## Cl-covered Ru(0001) at a coverage of 4.0 Cl atoms/nm², starting from the clean surface, reaction Cl(g) → Cl(surface), periodic surface cell, 0.76 nm² in area
RPBE//r2SCAN+rVV10 results
remark: r2SCAN+rVV10 missed its lab check
cumulative average reaction energy up to this coverage, starting from zero: -3.32 eV

## GaN(0001) surface with 3/4 ML OH and 1/4 ML H2O atop Ga, after substitution of F for 1.0 OH per nm², reaction OH(surface) + HF(g) → F(surface) + H2O(g), periodic surface cell, 1.05 nm² in area
rev-vdW-DF2//r2SCAN+rVV10 results
remark: not checked against measurements; the polar slab has an unscreened field; the starting surface has a lower form
cumulative average reaction energy up to this coverage, starting from zero: -0.34 eV

## OH-covered bixbyite-type In2O3(111) with 3.4 nm⁻² bridge-bonded OH, after one-for-one Cl-for-OH exchange of 1.1 OH nm⁻², reaction OH(surface) + 1/2 Cl2(g) → Cl(surface) + 1/2 O2(g) + 1/2 H2(g), periodic surface cell, 1.78 nm² in area
RPBE//r2SCAN+rVV10 results
remark: not checked against measurements
cumulative average reaction energy up to this coverage, starting from zero: 0.59 eV

## (100)-(2×1) Si0.5Ge0.5 with a single H on each dimer atom, after trading 4.9 H per nm² for I, reaction H(surface) + HI(g) → I(surface) + H2(g), periodic surface cell, 1.23 nm² in area
RPBE//r2SCAN+rVV10 results
remark: r2SCAN+rVV10 missed its lab check on metals; one random arrangement of the alloy
cumulative average reaction energy up to this coverage, starting from zero: -0.61 eV
mean energy of reaction for raising the coverage from 3.3 per nm² to this value: -0.36 eV

## (10-10) surface of wurtzite ZnO with 4.5 HCl per nm² adsorbed on the bare surface, reaction HCl(g) → HCl(surface, split or whole), periodic surface cell, 1.34 nm² in area
r2SCAN+rVV10 results
remark: not checked against measurements
cumulative average reaction energy up to this coverage, starting from zero: -2.27 eV
mean energy of reaction for raising the coverage from 3.0 per nm² to this value: -2.18 eV

## rearranged F-bearing amorphous HfO2 surface in which 2.5 O atoms per nm² have each been replaced by 2 F, reaction O(surface) + 2 HF(g) → 2 F(surface) + H2O(g), periodic surface cell, 1.20 nm² in area
HSE06//r2SCAN+rVV10 results
remark: not checked against measurements; a rebuilt layer, which a real surface needn't reach; one patch of a glass that a learned potential made; the slab may be too thin
cumulative average reaction energy up to this coverage, starting from zero: -1.43 eV
mean energy of reaction for raising the coverage from 1.7 per nm² to this value: -1.68 eV

## Si(111), with one H on each top Si atom, after replacing 7.8 H per nm² by I, reaction H(surface) + HI(g) → I(surface) + H2(g), 1.15 nm² cell
HSE06//r2SCAN+rVV10 results
remark: r2SCAN+rVV10 missed its lab check on metals
cumulative average reaction energy up to this coverage, starting from zero: -0.37 eV
mean energy of reaction for raising the coverage from 5.2 per nm² to this value: 0.00 eV

## initially bare α-quartz SiO2(0001), closed by siloxane bridges, after adsorbing 3.5 HF per nm², reaction HF(g) → HF(surface, split or whole), 1.44 nm² cell
rev-vdW-DF2//r2SCAN+rVV10 results
remark: not checked against measurements; a rebuilt layer, which a real surface needn't reach
cumulative average reaction energy up to this coverage, starting from zero: -1.27 eV
mean energy of reaction for raising the coverage from 2.8 per nm² to this value: -1.44 eV

## H-covered Cu(100) at a coverage of 1.0 H atoms/nm², starting from the clean surface, reaction H(g) → H(surface), periodic surface cell, 1.01 nm² in area
rev-vdW-DF2//r2SCAN+rVV10 results
remark: r2SCAN+rVV10 missed its lab check
cumulative average reaction energy up to this coverage, starting from zero: -2.53 eV

## monolayer MoS2, after adsorbing 2.9 Cl per nm², reaction HCl(g) → Cl(surface) + 1/2 H2(g), 1.40 nm² cell
r2SCAN+rVV10 results
remark: not checked against measurements; a rebuilt layer, which a real surface needn't reach; this coverage is unstable against its neighbours, or a lower structure was missed
cumulative average reaction energy up to this coverage, starting from zero: 1.40 eV

## pristine AlN(10-10) after adsorption of 3.2 HBr/nm², reaction HBr(g) → HBr(surface, split or whole), periodic surface cell, 0.93 nm² in area
RPBE//r2SCAN+rVV10 results
remark: not checked against measurements
cumulative average reaction energy up to this coverage, starting from zero: -2.89 eV
mean energy of reaction for raising the coverage from 2.2 per nm² to this value: -2.63 eV

## β-Ga2O3(010) prehydroxylated to 5.8 terminal and 5.8 bridging OH per nm² and then modified by exchanging 11.6 OH per nm² for Cl, reaction OH(surface) + HCl(g) → Cl(surface) + H2O(g), periodic surface cell, 1.37 nm² in area
r2SCAN+rVV10 results
remark: not checked against measurements; a rebuilt layer, which a real surface needn't reach
cumulative average reaction energy up to this coverage, starting from zero: 0.00 eV
mean energy of reaction for raising the coverage from 8.7 per nm² to this value: 0.38 eV